Calculated properties

Crystal; Space group; Theory; Result
NbCaF6; C2/m, monoclinic; r2SCAN; "mean Bader basin volume (Ca) 12.0 Å³; mean Bader basin volume (Nb) 10.6 Å³; mean Bader basin volume (F) 17.4 Å³"
HfMgLi2Se4; P2/m, monoclinic; r2SCAN; "mean Bader basin volume (Li) 3.9 Å³; mean Bader basin volume (Mg) 6.0 Å³; mean Bader basin volume (Hf) 13.2 Å³; mean Bader basin volume (Se) 34.3 Å³"
Cu4MgY3; R-3m, rhombohedral; r2SCAN; "mean Bader basin volume (Y) 16.2 Å³; mean Bader basin volume (Mg) 7.1 Å³; mean Bader basin volume (Cu) 25.1 Å³"
matlockite-type lead fluorobromide; -; r2SCAN; "mean Bader basin volume (Pb) 21.6 Å³; mean Bader basin volume (Br) 32.8 Å³; mean Bader basin volume (F) 13.2 Å³"
C4H20MnN4O18V6; P-1; r²SCAN+U+rVV10; "mean Bader basin volume (N) 11.7 Å³; mean Bader basin volume (H) 3.6 Å³; mean Bader basin volume (Mn) 9.7 Å³; mean Bader basin volume (V) 7.7 Å³; mean Bader basin volume (C) 7.7 Å³; mean Bader basin volume (O) 16.9 Å³"
Zn2CuPd4Y; R-3m, rhombohedral; r2SCAN; "mean Bader basin volume (Y) 14.5 Å³; mean Bader basin volume (Pd) 18.9 Å³; mean Bader basin volume (Cu) 11.3 Å³; mean Bader basin volume (Zn) 12.7 Å³"
Ti2Cs3Br9; Cmc2_1, orthorhombic; r²SCAN+U+rVV10; "mean Bader basin volume (Cs) 37.4 Å³; mean Bader basin volume (Ti) 10.3 Å³; mean Bader basin volume (Br) 36.9 Å³"
VCr3Pd12; P4/mmm; r2SCAN; "mean Bader basin volume (V) 10.1 Å³; mean Bader basin volume (Cr) 10.8 Å³; mean Bader basin volume (Pd) 16.1 Å³"
In4CuY5; P4/mmm, tetragonal; r2SCAN; "mean Bader basin volume (Y) 18.2 Å³; mean Bader basin volume (Cu) 25.4 Å³; mean Bader basin volume (In) 34.2 Å³"
HfNTe; Pmmn, orthorhombic; r²SCAN+rVV10; "mean Bader basin volume (Hf) 12.0 Å³; mean Bader basin volume (N) 14.4 Å³; mean Bader basin volume (Te) 43.8 Å³"
Ag2CaGe; P4/nmm, tetragonal; r2SCAN; "mean Bader basin volume (Ca) 14.9 Å³; mean Bader basin volume (Ag) 23.5 Å³; mean Bader basin volume (Ge) 28.7 Å³"
C6H6As2Cl4N2; P-1, triclinic; r²SCAN+rVV10; "mean Bader basin volume (C) 10.1 Å³; mean Bader basin volume (H) 6.7 Å³; mean Bader basin volume (As) 18.7 Å³; mean Bader basin volume (N) 13.3 Å³; mean Bader basin volume (Cl) 31.1 Å³"
K2Zn4Mn2Si4O15; Imm2; r²SCAN+U; "mean Bader basin volume (K) 19.7 Å³; mean Bader basin volume (Zn) 11.2 Å³; mean Bader basin volume (Mn) 11.5 Å³; mean Bader basin volume (Si) 2.9 Å³; mean Bader basin volume (O) 16.6 Å³"
CoCa2SrF8; P2/m, monoclinic; r²SCAN+U; "mean Bader basin volume (Sr) 15.5 Å³; mean Bader basin volume (Ca) 11.4 Å³; mean Bader basin volume (Co) 10.0 Å³; mean Bader basin volume (F) 13.9 Å³"
ThCo2As2; P4/nmm; r2SCAN; "mean Bader basin volume (Th) 20.6 Å³; mean Bader basin volume (Co) 12.6 Å³; mean Bader basin volume (As) 17.7 Å³"
FeAuF6; R-3; r²SCAN+U; "mean Bader basin volume (Fe) 7.1 Å³; mean Bader basin volume (Au) 14.9 Å³; mean Bader basin volume (F) 14.3 Å³"
CeCsSiSe4; P2_12_12_1, orthorhombic; r²SCAN+rVV10; "mean Bader basin volume (Cs) 39.2 Å³; mean Bader basin volume (Ce) 21.3 Å³; mean Bader basin volume (Si) 7.8 Å³; mean Bader basin volume (Se) 37.0 Å³"
CsPbScI6; P312; r²SCAN+rVV10; "mean Bader basin volume (Cs) 41.1 Å³; mean Bader basin volume (Pb) 26.9 Å³; mean Bader basin volume (Sc) 11.5 Å³; mean Bader basin volume (I) 54.3 Å³"
GaScCa; Pnma, orthorhombic; r2SCAN; "mean Bader basin volume (Ca) 15.9 Å³; mean Bader basin volume (Sc) 15.2 Å³; mean Bader basin volume (Ga) 43.6 Å³"
C8H10O3; P21; r²SCAN+rVV10; "mean Bader basin volume (C) 9.3 Å³; mean Bader basin volume (H) 5.3 Å³; mean Bader basin volume (O) 16.6 Å³"
SrMgBe2H8; P-3; r2SCAN; "mean Bader basin volume (Sr) 18.2 Å³; mean Bader basin volume (Mg) 5.8 Å³; mean Bader basin volume (Be) 2.1 Å³; mean Bader basin volume (H) 11.6 Å³"
Fe5Ge; Cmmm, orthorhombic; r2SCAN; "mean Bader basin volume (Fe) 11.6 Å³; mean Bader basin volume (Ge) 14.7 Å³"
CdCs3Cl5; I4/mcm, tetragonal; r²SCAN+rVV10; "mean Bader basin volume (Cs) 37.5 Å³; mean Bader basin volume (Cd) 19.6 Å³; mean Bader basin volume (Cl) 35.5 Å³"
Cu3CeRb2F12; R-3m, rhombohedral; r²SCAN+U; "mean Bader basin volume (Rb) 29.0 Å³; mean Bader basin volume (Ce) 15.9 Å³; mean Bader basin volume (Cu) 9.1 Å³; mean Bader basin volume (F) 15.3 Å³"